Task: estimate the DFT (PBEsol) result for Na2Be2AsSb in P-6m2.
Answer: elastic Debye temperature 345.1 K

Task: estimate the SCAN result for tetragonal PdNi2 in I4/mmm, tetragonal (FM).
Answer: magnetic moment 0.64 μB per atom

Q: What does revPBE+D3(BJ)+U give for rhombohedral ordered Cd0.5Zn0.5Te in R3m, rhombohedral?
A: The computed band gap is 1.04 eV.

Task: estimate the DFT (PBEsol) result for rhombohedral ordered Hf0.5Zr0.5O2 in R-3m, rhombohedral (at the lattice parameters of HfTiO4).
Answer: mean distance to the nearest neighbour 2.110 Å and mean distance from the Zr site to its 8 nearest neighbours 2.131 Å

Q: What does r2SCAN meta-GGA give for monoclinic Hf3Nb3C2N4 in C2/m, monoclinic?
A: The density of states within about 0.4 eV of the Fermi level is 0.333 states/eV per atom.

Task: estimate the r2SCAN meta-GGA result for an ultrathin sheet of Ga4TeSeS2 (remark: doubtful).
Answer: ionization energy 5.57 eV

Q: What does r2SCAN0 give for orthorhombic Ge5Si in Imm2, orthorhombic?
A: The computed band gap is 1.79 eV.

Task: estimate the PET-OMat-S (machine-learned potential) result for hexagonal YAl2P in P6_222, hexagonal.
Answer: lowest optical phonon at the zone centre (negative if imaginary) -149.7 cm⁻¹

Task: estimate the DFT (PBE) result for rhombohedral Y2Ni3PCl in R3m, rhombohedral (+2% uniaxial deformation along [0001]).
Answer: mean transverse strain -0.756 %

Q: What does DFT (PBE) give for trigonal HfTaVN3 in P3m1, trigonal?
A: The formation energy is -1.17 eV per atom.

Task: estimate the DFT (PBE) result for cubic cobalt triphosphide in Im-3, cubic (ε_biax = +1.5% in the (111) plane, all other strains zero).
Answer: energy relative to the unstrained cell 6.619 meV/atom and mean in-plane stress, positive in tension 5.033 GPa

Q: What does GLLB-SC give for orthorhombic CuTaS3 in Pnma, orthorhombic (-1.5% uniaxial deformation along [001]) (remark: doubtful)?
A: The hole mass (harmonic mean over directions) is 1.016 m_e.